First-principles data

With LDA, we obtain for rutile TiO2 with 2 Ga for Ti and 1 W for Ti in 16 formula units (lowest arrangement found, stress-free, space group Fmm2, the ideal rutile cell's axes a ≤ b, single domain at 0 K and fixed strain) (remark: the same calculation in r2SCAN+rVV10 missed its lab check; undoped rutile TiO2 comes out much too soft) a b-axis relative permittivity between −1 and +1 MV/cm of 132, a P(1 MV/cm) − P(0) along b of 11.63 μC/cm² and an energy stored per unit volume in a 1 MV/cm field parallel to b of 5.36 J/cm³.

With r2SCAN molecular dynamics, we obtain for a primary knock-on arsenic atom in InGaAs2 (zinc blende with CuAu ordering, recoil atom bonded to 2 Ga and 2 In, 144-atom cell, T = 0 K, recoil about 3° off [1-11], 5° away from the closest nearest-neighbour bond direction, passing 0.2 Å from the Ga atom 2.5 Å ahead, one MD trajectory, recoil energy 9.95 eV) a ΔE_pot at 61.89 fs (relative to the pristine crystal) of 3.40 eV, a ΔE_pot at 90.39 fs (relative to the pristine crystal) of 5.91 eV, a ΔE_pot at 137.12 fs (relative to the pristine crystal) of 6.71 eV, a ΔE_pot at 204.62 fs (relative to the pristine crystal) of 7.50 eV, a ΔE_pot at 302.12 fs (relative to the pristine crystal) of 6.86 eV and a ΔE_pot at 452.12 fs (relative to the pristine crystal) of 6.89 eV.

With DD-r2SCAN, we obtain for Ru on Ti's site in rutile TiO2 [P42/mnm] (net spin 2 μB at charge +2 and 3 μB at charge +1) (remark: depends on the cell's size; the host also self-traps holes; such values missed their lab check) a vertical optical transition energy for hole ionization at q = +2 of 1.38 eV.

Calculations on In replacing Si near the amorphous SiO2/amorphous InGaZnO4 interface (structural model 2) (z = 5.7 Å into a-SiO2 (z = 0 at interface 1), bonding neighbors: 4 O) with HSE06 (remark: one site in one model) yield a total spin magnetisation in charge state -1 of 0.00 Bohr magnetons, a distance from the In atom to its nearest bonded neighbor, O, in the -1 charge state of 1.993 Å and a q_IAO(In), charge state -1 of 1.38 e.

Calculations on silicon–carbon bond cleavage by HF under aqueous conditions for SiC or SiCO modeled as the cluster SiF3-C(SiH3)3 (microsolvated by 3 extra waters, 1 mol/L etchant, associative route) with ωB97M-V/C-PCM//B3LYP-D4 (remark: this method missed its lab check) yield a Gibbs free energy of association of the separated reactants into the reactant complex at 25 °C of 38.5 kJ mol⁻¹, a Gibbs free energy of the first transition state (Si-F bond formation and H transfer) relative to the separated reactants at 25 °C of 43.1 kJ mol⁻¹, a Gibbs free energy of the intermediate (adduct) relative to the separated reactants at 25 °C of 25.7 kJ mol⁻¹, a Gibbs energy at 25 °C of the second transition state, where the Si–C bond is cleaved and hydrogen is transferred, referenced to infinitely separated reactants of 143.7 kJ mol⁻¹ and a Gibbs energy ΔG of the post-reactive complex relative to the reactants at infinite separation (25 °C) of -43.9 kJ mol⁻¹.

Calculations on an added Be atom in a-W4N (optimized from starting points in the largest free-volume pockets, avg. over sites) with RPBE on r2SCAN geometries (remark: the same calculation in r2SCAN missed its lab check; a learned potential made the glass; the glass settled further at some sites; single hops understate the barrier to diffusion) yield a lowest single-hop migration barrier of 1.07 eV and a transition-state solution energy for the easiest hop, relative to bulk beryllium of 0.78 eV.

Calculations on an O vacancy with added H and F near the interface of amorphous HfO2 on amorphous SiO2 (0.3 Å into the amorphous HfO2 from interface 1) with HSE06 (remark: one site in one model; shallow levels aren't counted) yield a stable charge state at the VBM of amorphous HfO2 of 2 e and a stable charge state at the CBM of amorphous HfO2 of -2 e.

Calculations on Sn impurity in W2C [No. 162] (Δμi ≤ 0 and vacancy E_f ≥ 0 as the only bounds on the rich limits, no limits from other compounds) with RPBE on r2SCAN geometries (remark: the same calculation in r2SCAN missed its lab check; this route is in doubt) yield a W-rich equilibrium activation enthalpy of diffusion via V_W, with its most stable site as the zero of energy of 3.66 eV and an equilibrium activation energy for diffusion by the W vacancy mechanism, relative to its most stable site (C-rich limit) of 3.60 eV.

Calculations on H interstitial in an amorphous In-Ta mixed oxide (In:Ta = 5:1 by moles of metal) with HISS (remark: a learned potential made the glass; not checked against measurements; single trapped electrons weren't searched, and may be lower in hybrids) yield a σ[ε(+1/-1)] over sites (q = -1: hydride only) of 0.24 eV.

Calculations on the homogeneous gas reaction in which RuCl2(CO)2 oxidatively adds CH3OH to afford RuH(CH3O)Cl2(CO)2 with ωB97X-D3(BJ) yield a r_O–H (broken bond, product geometry) of 2.42 Å, a MBO of the broken O–H bond in the product of 0.05, a length of the newly formed Ru–O bond in the product of 1.86 Å, a Mayer bond order between the newly bonded Ru and O atoms in the product of 0.92, a length of the newly formed Ru–H bond in the product of 1.56 Å and a Mayer bond order between the newly bonded Ru and H atoms in the product of 0.84.

Calculations on a Ga atom (bonded to 5 O; 3.20 Å from the defect) at interstitial H (charge -1; as a hydroxyl; nearest metals Ga at 2.4 Å, Zn at 2.6 Å, In at 2.8 Å, Ga at 3.0 Å and Ga at 3.1 Å) in amorphous mixed oxide of indium, gallium and zinc in the atomic proportions 2:3:1 with r2SCAN (remark: such values missed their lab check; a learned potential made the glass; metals trap two of the electrons, and in HSE06 such forms are almost never as stable as charge +1; includes a lasting rearrangement of the glass) yield a nuclear quadrupole coupling constant C_Q of ⁷¹Ga of 18.3 MHz and a η (EFG) of 0.76.

Calculations on an O atom (bonded to 2 Si at 1.62 Å with an angle of 116°; 3.7 Å from the defect's centre; 1.7 Å into the amorphous SiO2 from the interface) at an O vacancy (charge +2; 0.6 Å into the amorphous SiO2 from the interface) in a stack of orthorhombic Hf0.5Zr0.5O2(100) on amorphous SiO2 with r2SCAN ΔSCF on HSE06 geometries (remark: atoms' shifts narrowly missed their lab check; one small model of the interface; the alloy is an ordered stand-in; includes a wider rearrangement of the stack; atoms move off their sites) yield an O 1s core-level shift (CLS) referenced to the same atom in the defect-free cell of 2.38 eV.

With r2SCAN, we obtain for an O atom (bonded to 1 In and 3 Ga at 1.94 to 2.25 Å) in indium gallium oxide (amorphous, 1 In per 1 Ga) (melt-quench model no. 8, without defects) (remark: such values missed their lab check; a learned potential made the glass) a ¹⁷O quadrupolar coupling constant C_Q of 4.32 MHz and a η (EFG) of 0.56.

With rev-vdW-DF2, we obtain for a single Cl adatom on monolayer 1T-SnS2 (remark: the same calculation in r2SCAN+rVV10 missed its lab check on barriers) a hopping barrier along the easiest diffusion direction of 0.320 eV.

Calculations on the reaction SiH4(g) → SiH3* + H* (dissociative adsorption; SiH3 goes to the N atom and H to the Ga atom) at two top atoms that face each other across a trough (bare Ga and bare N) on clean GaN (10-10) facet (surface cell area 1.32 nm²) with RPBE//r2SCAN+rVV10 (remark: not checked against measurements) yield an energy of adsorption before reaction, with negative values for bound states of 0.05 eV and a reaction energy with the separated reactants as the zero of energy, to the product of -0.96 eV.

Calculations on Na on Ga's site in zinc-blende GaP [F-43m] (charge -2) with PBEsol (partly with r2SCAN force constants) + T-matrix (remark: not checked against measurements; the defect's scattering is probably a little low; a charged defect's resonance can depend on the cell's size) yield a lowest resonance frequency in phonon scattering from the phase shifts, including broad resonances of 1.7 THz.

With harmonic transition-state theory on r2SCAN+rVV10//rev-vdW-DF2, we obtain for the formation of O2* and O* from O3* on the Rh(211) slab with Cp preadsorbed at a surface density of 1.7 nm⁻² (1.78 nm² surface supercell) (remark: the same calculation in rev-vdW-DF2 missed its lab check on clean surfaces' barriers; the search may have missed a lower arrangement of the layer; no saddle was found on the path; the slab's lower magnetic state isn't used) a common logarithm of the reaction probability per surface collision from the gas phase at 300 °C, layer blocking not included of 0.0.

Calculations on a defect pair of a Mg-on-Al substitution and an Al monovacancy in AlN (overall spin moment 2 μB when the defect charge is 0, 3 μB when it is -1) with DD-r2SCAN + one-dimensional multiphonon theory with HSE06 coupling (remark: the spin is unsure; may be a broken-symmetry spin state; the carrier changes its orbital on the way; other routes probably dominate; such values missed their lab check badly, and real capture can be far faster) yield a hole capture cross-section σp at room temperature via direct multiphonon emission, defect charge q = -1 before capture of 1.7e-18 cm².

With DD-PBE0 on HSE06 geometries, we obtain for F on O's site next to F on O's site in HfZrO4 [Pc] (polar orthorhombic phase, Hf and Zr in alternate (001) planes, charge +1, spin 1/2, on the O site with 1 Hf and 2 Zr at a mean 2.11 Å and the O site with 2 Hf and 1 Zr at a mean 2.11 Å, about C1 symmetry, nucleus: O with 2 Hf at 2.02 to 2.15 Å and 1 Zr at 2.14 Å, 3.52 Å from the atom with the most spin) (remark: this charge is never the stable one) an a_iso(¹⁷O) of -17.0 MHz, an anisotropic ¹⁷O hyperfine coupling constant b (A∥ = a + 2b) of -2.41 MHz, a nuclear quadrupole coupling constant of ¹⁷O of 1.75 MHz and an atomic spin population (Voronoi partitioning) of 0.041 electrons.

Calculations on an O atom (bonded to 3 Ga; 2.88 Å from the defect) at an O vacancy with one H 4.0 Å away (charge +1; as H on metal; the missing O was bonded to 3 Ga; the metals nearest to the vacant site are Ga at 1.7 Å, Ga at 2.1 Å, Ga at 2.4 Å, Ga at 3.0 Å and Ga at 3.4 Å) in gallium zinc oxide (amorphous, 5 Ga per 1 Zn) with LAK on r2SCAN geometries (remark: such values missed their lab check; a learned potential made the glass; includes a lasting rearrangement of the glass) yield a ¹⁷O quadrupolar coupling constant C_Q of 5.21 MHz.

Calculations on the aqueous cleavage of the Ti-O bond of Ti(OSiH3)2(OH)-OSiH3 (a cluster model of a silicate of Ti) by H2O2 (keeping its O-O bond) (3 further explicit waters, etchant at 1 mol/L, a path on which the metal first binds the new group) with B3LYP-D4/C-PCM (remark: this method missed its lab check; the metal has fewer neighbors than in many solids, so may react far more easily than its film; the metal may hold too few waters; ωB97M-V's barriers on metals are below measured ones; forms with a further bridge, which can be much lower, were left out) yield a ΔG(lower → upper point) at T = 25 °C using the barrier-determining pair from ωB97M-V of 54.1 kJ mol⁻¹.

Calculations on a Ga vacancy with added 2 H near the interface of Al2O3 on As-terminated In0.5Ga0.5As(001) (5.4 Å below the upper Al2O3/As-terminated In0.5Ga0.5As(001) interface (interface 1), in the In0.5Ga0.5As) with HISS (remark: one site in one model; a metastable level in HSE06; the same calculation in HSE06 missed its lab check) yield a trap energy ET − EV for the +1/0 transition, with respect to the In0.5Ga0.5As valence band of 0.12 eV and a trap energy ET − EV for the 0/-1 transition, with respect to the In0.5Ga0.5As valence band of 0.17 eV.

Calculations on vacancies created by randomly removing Al atoms in Al3Y [No. 194] (6.2 defects per 100 lattice sites, i.e. 8% of the Al sublattice) with r2SCAN on PBEsol geometries yield an estimated relative weight of Y states in the Fermi-level PDOS of 64 % and an estimated relative weight of Al states in the Fermi-level PDOS of 36 %.

With r2SCAN+rVV10, we obtain for the planar-constrained layered hexagonal phase of AlN with 8.33% of the cations replaced by Ti and 8.33% of the anions by C (cell and ions relaxed to zero stress, single Al44Ti4C4N44 SQS cell) an average QTAIM atomic charge of Al of 2.52 e, an average QTAIM atomic charge of Ti of 1.97 e, an average QTAIM atomic charge of N of -2.46 e and an average QTAIM atomic charge of C of -2.62 e.